When cubic LiPtGaAl (#216) is calculated with r²SCAN, the minimum over directions of the r2SCAN phonon-limited resistivity ρ at 300 K is 8.23 μΩ-cm, the r2SCAN electrical resistivity anisotropy ratio (max/min) is 1, the Ziman resistivity ρ_e-ph at T = 77 K (r²SCAN) is 1.35 μΩ-cm, the temperature coefficient of resistivity (TCR) due to electron-phonon scattering at 300 K, calculated with r2SCAN is 0.37 % per K, the Drude mean free time of electrons at 300 K from the r2SCAN functional is 10.9 fs and the intraband plasma energy at the r2SCAN level is 7.37 eV.
When LiMgIrZn (F-43m) is calculated with r²SCAN, the minimum over directions of the r2SCAN phonon-limited resistivity ρ at 300 K is 6.31 μΩ-cm, the r2SCAN electrical resistivity anisotropy ratio (max/min) is 1, the Ziman resistivity ρ_e-ph at T = 77 K (r²SCAN) is 1.10 μΩ-cm, the temperature coefficient of resistivity (TCR) due to electron-phonon scattering at 300 K, calculated with r2SCAN is 0.36 % per K, the Drude mean free time of electrons at 300 K from the r2SCAN functional is 19.1 fs and the intraband plasma energy at the r2SCAN level is 6.37 eV.
We ran r²SCAN on Hf3AlC2 MAX phase (P63/mmc) and found that its minimum over directions of the r2SCAN phonon-limited resistivity ρ at 300 K is 15.01 μΩ-cm.
When cubic LiPdPtBe (#216) is calculated with r²SCAN, the minimum over directions of the r2SCAN phonon-limited resistivity ρ at 300 K is 3.85 μΩ-cm, the r2SCAN electrical resistivity anisotropy ratio (max/min) is 1, the Ziman resistivity ρ_e-ph at T = 77 K (r²SCAN) is 0.52 μΩ-cm, the temperature coefficient of resistivity (TCR) due to electron-phonon scattering at 300 K, calculated with r2SCAN is 0.40 % per K, the Drude mean free time of electrons at 300 K from the r2SCAN functional is 26.0 fs and the intraband plasma energy at the r2SCAN level is 6.99 eV.
We ran r²SCAN on orthorhombic Ho₂Ni₂AlB₆ (#65) and found that its minimum over directions of the r2SCAN phonon-limited resistivity ρ at 300 K is 20.13 μΩ-cm, its r2SCAN electrical resistivity anisotropy ratio (max/min) is 1.32, its Ziman resistivity ρ_e-ph at T = 77 K (r²SCAN) is 1.71 μΩ-cm, its phonon-limited (1/ρ)(dρ/dT) at T = 300 K is 0.479 % per K, its Drude mean free time of electrons at 300 K from the r2SCAN functional is 13.3 fs and its intraband plasma energy at the r2SCAN level is 4.06 eV.
We ran r²SCAN on CsCl-type YCd and found that its minimum over directions of the r2SCAN phonon-limited resistivity ρ at 300 K is 27.63 μΩ-cm, its r2SCAN electrical resistivity anisotropy ratio (max/min) is 1, its Ziman resistivity ρ_e-ph at T = 77 K (r²SCAN) is 5.60 μΩ-cm, its temperature coefficient of resistivity (TCR) due to electron-phonon scattering at 300 K, calculated with r2SCAN is 0.346 % per K, its Drude mean free time of electrons at 300 K from the r2SCAN functional is 9.2 fs and its intraband plasma energy at the r2SCAN level is 4.40 eV.
We ran r²SCAN on hexagonal K₃Pd₄Au₁₁ (#191) and found that its minimum over directions of the r2SCAN phonon-limited resistivity ρ at 300 K is 12.06 μΩ-cm, its r2SCAN electrical resistivity anisotropy ratio (max/min) is 1.24, its phonon contribution to the electrical resistivity at 77 K (Ziman formula) is 3.07 μΩ-cm, its temperature coefficient of resistivity (TCR) due to electron-phonon scattering at 300 K, calculated with r2SCAN is 0.341 % per K, its Drude mean free time of electrons at 300 K from the r2SCAN functional is 18.1 fs and its intraband plasma energy at the r2SCAN level is 4.42 eV.
When cubic YbNiH₃ (#221) is calculated with r²SCAN, the minimum over directions of the r2SCAN phonon-limited resistivity ρ at 300 K is 5.38 μΩ-cm, the r2SCAN electrical resistivity anisotropy ratio (max/min) is 1, the phonon contribution to the electrical resistivity at 77 K (Ziman formula) is 0.49 μΩ-cm, the temperature coefficient of resistivity (TCR) due to electron-phonon scattering at 300 K, calculated with r2SCAN is 0.67 % per K, the Drude mean free time of electrons at 300 K from the r2SCAN functional is 56.6 fs and the intraband plasma energy at the r2SCAN level is 4.01 eV.